DFT results

crystal	space group	method	result
La2Cu2GeSi	P-6m2	r2SCAN	d$_{NN}$(Cu–Ge) 2.46 angstrom; d$_{NN}$(Cu–Si) 2.46 angstrom; d$_{NN}$(La–Cu) 3.21 angstrom
GeSiY	#63	r2SCAN	minimum Si–Si interatomic distance 2.36 angstrom; minimum Ge–Ge interatomic distance 2.75 angstrom; d$_{NN}$(Y–Si) 2.94 angstrom
FeHfMnNb	#216	r2SCAN	d$_{NN}$(Hf–Mn) 2.68 angstrom; d$_{NN}$(Nb–Fe) 2.68 angstrom; d$_{NN}$(Nb–Mn) 2.68 angstrom
Ca9Sn3N2	P-3m1	r2SCAN	d$_{NN}$(Ca–N) 2.32 angstrom; d$_{NN}$(Ca–Sn) 3.46 angstrom
AgInMn$_2$Se$_4$	#121	r2SCAN+rVV10	d$_{NN}$(Mn–Se) 2.52 angstrom; d$_{NN}$(In–Se) 2.59 angstrom; d$_{NN}$(Ag–Se) 2.63 angstrom
tachyhydrite (CaMg$_2$Cl$_6$·12H$_2$O)	-	r2SCAN+rVV10	d$_{NN}$(O–H) 0.97 angstrom; d$_{NN}$(Mg–O) 2.05 angstrom; d$_{NN}$(H–Cl) 2.12 angstrom; d$_{NN}$(Ca–Cl) 2.75 angstrom
CaCoF$_5$	#12	r2SCAN+U	d$_{NN}$(Co–F) 1.84 angstrom; d$_{NN}$(Ca–F) 2.22 angstrom
Br$_7$K$_3$Pu	#8	r2SCAN+rVV10	d$_{NN}$(Pu–Br) 2.76 angstrom; d$_{NN}$(K–Br) 3.05 angstrom
Al$_3$CoMg$_3$Si$_2$	#189	r2SCAN	d$_{NN}$(Co–Al) 2.43 angstrom; d$_{NN}$(Al–Si) 2.67 angstrom; d$_{NN}$(Mg–Co) 2.67 angstrom
AtCrO$_6$Sr	#149	r2SCAN	d$_{NN}$(Cr–O) 1.92 angstrom; d$_{NN}$(At–O) 2.07 angstrom; d$_{NN}$(Sr–O) 2.54 angstrom
MgRh2Zn	P4/mmm	r2SCAN	d$_{NN}$(Mg–Rh) 2.62 angstrom; d$_{NN}$(Rh–Zn) 2.62 angstrom
InIr$_2$Mg$_4$Sn	#187	r2SCAN	d$_{NN}$(Ir–In) 2.64 angstrom; d$_{NN}$(Ir–Sn) 2.64 angstrom; d$_{NN}$(Mg–Ir) 2.74 angstrom
AsLa$_3$O$_7$	#12	r2SCAN	d$_{NN}$(As–O) 1.68 angstrom; d$_{NN}$(La–O) 2.34 angstrom
YAgS2	Imma	r2SCAN	d$_{NN}$(Ag–S) 2.72 angstrom; d$_{NN}$(Y–S) 2.72 angstrom
Ba$_2$O$_6$WYb	#2	r2SCAN+U	d$_{NN}$(W–O) 1.95 angstrom; d$_{NN}$(Yb–O) 2.23 angstrom; d$_{NN}$(Ba–O) 2.90 angstrom
GaNi$_5$Pt$_6$	#65	r2SCAN	d$_{NN}$(Ni–Pt) 2.61 angstrom; d$_{NN}$(Pt–Ga) 2.64 angstrom
AsBiY$_2$	#194	r2SCAN+rVV10	d$_{NN}$(Y–As) 2.93 angstrom; d$_{NN}$(Y–Bi) 3.15 angstrom
PdSc$_3$Si$_3$	#12	r2SCAN	minimum Si–Si interatomic distance 2.34 angstrom; d$_{NN}$(Pd–Si) 2.40 angstrom; d$_{NN}$(Sc–Si) 2.77 angstrom
Ti2NiPd	Pm	r2SCAN	d$_{NN}$(Ti–Ni) 2.59 angstrom; d$_{NN}$(Ti–Pd) 2.61 angstrom
Ni$_2$Se$_2$Y$_5$	#64	r2SCAN	minimum Ni–Ni interatomic distance 2.78 angstrom; d$_{NN}$(Y–Ni) 2.86 angstrom; d$_{NN}$(Y–Se) 3.03 angstrom
Bi$_2$MoTi$_5$	#139	r2SCAN	minimum Ti–Ti interatomic distance 2.78 angstrom; d$_{NN}$(Ti–Mo) 2.84 angstrom; d$_{NN}$(Ti–Bi) 2.95 angstrom
H$_3$K$_3$Pd	#136	r2SCAN	d$_{NN}$(Pd–H) 1.66 angstrom; d$_{NN}$(K–H) 2.63 angstrom
La3AgAl3	C2/m	r2SCAN	minimum Al–Al interatomic distance 2.61 angstrom; d$_{NN}$(Ag–Al) 2.69 angstrom; d$_{NN}$(La–Al) 3.19 angstrom
LiNaS	#62	r2SCAN	d$_{NN}$(Li–S) 2.47 angstrom; d$_{NN}$(Na–S) 2.80 angstrom
AmF$_{12}$Zr$_2$	#12	r2SCAN	d$_{NN}$(Zr–F) 2.02 angstrom; d$_{NN}$(Am–F) 2.24 angstrom
GeSnSr$_2$Te$_5$	#36	r2SCAN+rVV10	d$_{NN}$(Ge–Te) 2.59 angstrom; d$_{NN}$(Sn–Te) 2.93 angstrom; d$_{NN}$(Sr–Te) 3.30 angstrom
C8H10Br2N6O2Zn	P-1	r2SCAN+rVV10	d$_{NN}$(N–H) 1.01 angstrom; d$_{NN}$(C–H) 1.08 angstrom; d$_{NN}$(C–O) 1.24 angstrom; d$_{NN}$(C–N) 1.32 angstrom; d$_{NN}$(Zn–N) 2.03 angstrom; d$_{NN}$(Zn–Br) 2.42 angstrom
CaCu$_2$Zn$_2$	#139	r2SCAN	minimum Cu–Cu interatomic distance 2.39 angstrom; d$_{NN}$(Cu–Zn) 2.48 angstrom; d$_{NN}$(Ca–Cu) 3.11 angstrom
Bi$_4$FLa$_4$O$_3$S$_8$	#121	r2SCAN+rVV10	d$_{NN}$(La–O) 2.35 angstrom; d$_{NN}$(La–F) 2.49 angstrom; d$_{NN}$(Bi–S) 2.55 angstrom
Al$_3$Li$_3$O$_8$Si	#166	r2SCAN	d$_{NN}$(Si–O) 1.80 angstrom; d$_{NN}$(Al–O) 1.88 angstrom; d$_{NN}$(Li–O) 2.09 angstrom
FGeLaRh	#129	r2SCAN	d$_{NN}$(Rh–Ge) 2.46 angstrom; d$_{NN}$(La–F) 2.59 angstrom
Au$_2$InMg	#6	r2SCAN	d$_{NN}$(Au–In) 2.74 angstrom; minimum Au–Au interatomic distance 2.84 angstrom; d$_{NN}$(Mg–Au) 2.84 angstrom